Computed values

| Crystal | Symmetry | Case | Theory | Remark | Substitution energy [eV] |
|---|---|---|---|---|---|
| ZnAgMg<sub>2</sub>Ba | I4mm | Ag-site Au, on 1 of 9 sublattice sites | optB88-vdW | doubtful: it includes the strain energy of another functional's geometry | -1.04 |